[LAK + Boltzmann transport with a constant relaxation time] Ba2 Ni1 Si3 (#189), r2SCAN-relaxed structure (remark: the same calculation in r2SCAN missed its lab check on Hall coefficients for a constant mean free path; the mean Hall coefficient's sign depends on the scattering that is assumed; so anisotropic that a polycrystal's value can lie far from the mean): initial slope dρ_H/dB of the ordinary Hall resistivity for B ∥ a at 295 K (negative if electron-like) = 4.20 ×10⁻¹⁰ m³/C, ordinary weak-field Hall coefficient at 295 K with the field along the c axis (negative for electron-like carriers) = 39.9 ×10⁻¹⁰ m³/C, orientation-averaged normal Hall coefficient at 295 K (low field, negative for n-type conduction) = 16.1 ×10⁻¹⁰ m³/C